Calculated properties

HfZrO4 (space group Pc), Ta on Hf's site next to a vacancy of Hf, an ordered alloy | PBE0 (remark: Ta_Hf–v_Hf(-5) may not be converged; v_Hf can rearrange into a lower defect) | binding energy E_b for Ta_Hf[-1] + V_Hf[-4] → (Ta_Hf-V_Hf)[-5] (positive if bound) -0.18 eV
zincite (zinc(II) oxide), (F_O–V_O) defect complex | HSE06 hybrid DFT | binding energy E_b for F_O[+1] + V_O[+2] → (F_O-V_O)[+3] (positive if bound) -0.82 eV | binding energy E_b for F_O[+1] + V_O[0] → (F_O-V_O)[+1] (positive if bound) 0.06 eV
zinc-blende GaAs (space group F-43m), B on Ga's site next to Si on As's site | HSE06 hybrid DFT (remark: B_Ga–Si_As(-1) can rearrange into a lower defect) | binding energy E_b for B_Ga[0] + Si_As[-1] → (B_Ga-Si_As)[-1] (positive if bound) 0.28 eV
β-gallia, (C_O–In_Ga) defect complex | r2SCAN meta-GGA (remark: C_O–In_Ga(+4) may not be converged) | binding energy E_b for C_O[+4] + In_Ga[0] → (C_O-In_Ga)[+4] (positive if bound) -0.35 eV
alpha-quartz SiO2 (space group P3221), Mg on Si's site next to Zr on Si's site | PBE0 | binding energy E_b for Mg_Si[-2] + Zr_Si[0] → (Mg_Si-Zr_Si)[-2] (positive if bound) -0.01 eV
monoclinic zirconium oxide (space group P2₁/c), (N_O–Si_Zr) defect complex | HSE06 hybrid DFT | binding energy E_b for Fermi level in the middle of the gap (positive if bound) 0.43 eV | binding energy E_b for neutral defects (positive if bound) 0.73 eV
wurtzite aluminium nitride (space group P6₃mc), (Si_Al–Zr_Al) defect complex | r2SCAN meta-GGA (remark: the host may rearrange around Si_Al–Zr_Al(-2)) | binding energy E_b for Si_Al[-1] + Zr_Al[-1] → (Si_Al-Zr_Al)[-2] (positive if bound) 1.47 eV
wurtzite gallium(III) nitride, (As_N–Beᵢ) defect complex | HSE06 hybrid DFT (remark: the host may rearrange around As_N–Be_i(0)) | binding energy E_b for As_N[0] + Beᵢ[+2] + 2 e⁻ → (As_N-Beᵢ)[0] (positive if bound) 0.43 eV
α-SnO (space group P4/nmm), F on O's site next to F on O's site | r2SCAN meta-GGA | binding energy E_b for F_O[+1] + F_O[+1] → (F_O-F_O)[+2] (positive if bound) -0.16 eV
rutile titania (space group P4₂/mnm), (Al_Ti–Mg_Ti) defect complex | HSE06 hybrid DFT (remark: sensitive to the host's soft mode) | binding energy E_b for Fermi level in the middle of the gap (positive if bound) 0.11 eV | binding energy E_b for Fermi level at the host's own trapped electron's level (positive if bound) 0.11 eV | binding energy E_b for neutral defects (positive if bound) 0.71 eV
m-hafnium dioxide, (F_O–N_O) defect complex | PBE0 (remark: F_O–N_O(+6) may not be converged; N_O(+5) may not be converged) | binding energy E_b for F_O[+1] + N_O[+5] → (F_O-N_O)[+6] (positive if bound) -0.94 eV
corundum (aluminium oxide), (F_O–V_O) defect complex | PBE0 (remark: F_O–v_O(-2) has rearranged away from the named sites) | binding energy E_b for F_O[-1] + V_O[-1] → (F_O-V_O)[-2] (positive if bound) 1.29 eV
MgO (magnesia) (space group Fm3̄m), (F_O–Ti_Mg) defect complex | PBE0 | binding energy E_b for F_O[+1] + Ti_Mg[+2] → (F_O-Ti_Mg)[+3] (positive if bound) -1.21 eV | binding energy E_b for F_O[+1] + Ti_Mg[+1] → (F_O-Ti_Mg)[+2] (positive if bound) -0.70 eV | binding energy E_b for F_O[+1] + Ti_Mg[0] → (F_O-Ti_Mg)[+1] (positive if bound) 0.01 eV
zircon-type hafnium orthosilicate, (P_Si–V_Si) defect complex | HSE06 hybrid DFT (remark: P_Si–v_Si(-5) has rearranged away from the named sites; P_Si–v_Si(-5) may not be converged; P_Si–v_Si can rearrange into a lower defect; some electrons of P_Si(-5) may be the host's own; P_Si(-5) may not be converged; v_Si(-4) may not be converged; v_Si can rearrange into a lower defect) | binding energy E_b for Fermi level at the conduction band minimum (positive if bound) -2.90 eV
sinoite (disilicon dinitride oxide), (V_N–Hᵢ) defect complex | HSE06 hybrid DFT (remark: v_N–H_i(0) can rearrange into a lower defect; v_N–H_i can rearrange into a lower defect; v_N(0) can rearrange into a lower defect; v_N can rearrange into a lower defect) | binding energy E_b for Fermi level in the middle of the gap (positive if bound) 2.54 eV | binding energy E_b for neutral defects (positive if bound) 3.65 eV
c-elemental silicon, (As_Si–N_Si) defect complex | HSE06 hybrid DFT | binding energy E_b for As_Si[+1] + N_Si[-1] → (As_Si-N_Si)[0] (positive if bound) 1.56 eV
4H-carborundum (space group P6₃mc), (C_Si–S_C) defect complex | HSE06 hybrid DFT (remark: C_Si–S_C(+2) can rearrange into a lower defect; C_Si–S_C can rearrange into a lower defect) | binding energy E_b for Fermi level at the valence band maximum (positive if bound) 0.82 eV
CuAu-I ordered InGaAs2 (space group P-4m2), Si on In's site next to Zn on Ga's site, an ordered alloy | HSE06 hybrid DFT | binding energy E_b for Fermi level at the valence band maximum (positive if bound) 0.29 eV | binding energy E_b for Fermi level in the middle of the gap (positive if bound) 0.29 eV | binding energy E_b for Fermi level at the conduction band minimum (positive if bound) 0.29 eV | binding energy E_b for neutral defects (positive if bound) 0.92 eV
beta-trisilicon tetranitride (space group P6₃/m), (P_Si–Si_N) defect complex | r2SCAN meta-GGA (remark: some electrons of P_Si–Si_N(-3) may be the host's own; P_Si–Si_N can rearrange into a lower defect) | binding energy E_b for P_Si[-2] + Si_N[-1] → (P_Si-Si_N)[-3] (positive if bound) 3.39 eV
2H-WSe2 (space group P63/mmc), P on Se's site next to a vacancy of W | HSE06 hybrid DFT (remark: P_Se–v_W can rearrange into a lower defect) | binding energy E_b for P_Se[-1] + V_W[0] → (P_Se-V_W)[-1] (positive if bound) 0.61 eV | binding energy E_b for P_Se[-1] + V_W[-1] → (P_Se-V_W)[-2] (positive if bound) 0.08 eV
InGaZnO₄ (indium gallium zinc oxide) (space group P2/m), (Mg_Zn–V_Zn) defect complex, compositionally ordered alloy | r2SCAN meta-GGA (remark: the host may rearrange around Mg_Zn–v_Zn(+1); a lower state of Mg_Zn–v_Zn(+1) may be missing; the host may rearrange around v_Zn(+1); a lower state of v_Zn(+1) may be missing) | binding energy E_b for Mg_Zn[0] + V_Zn[+1] → (Mg_Zn-V_Zn)[+1] (positive if bound) 0.06 eV
alpha-calcium difluoride, (La_Ca–V_F) defect complex | HSE06 hybrid DFT | binding energy E_b for neutral defects (positive if bound) 1.01 eV
bixbyite indium sesquioxide, (Zn_In–Zr_In) defect complex | PBE0 (remark: the host may rearrange around Zn_In(+1)) | binding energy E_b for Zn_In[+1] + Zr_In[+1] → (Zn_In-Zr_In)[+2] (positive if bound) -0.25 eV
zircon-type ZrSiO₄, (F_O–V_O) defect complex | r2SCAN meta-GGA | binding energy E_b for F_O[+1] + V_O[+2] → (F_O-V_O)[+3] (positive if bound) 0.30 eV | binding energy E_b for F_O[+1] + V_O[0] → (F_O-V_O)[+1] (positive if bound) 0.42 eV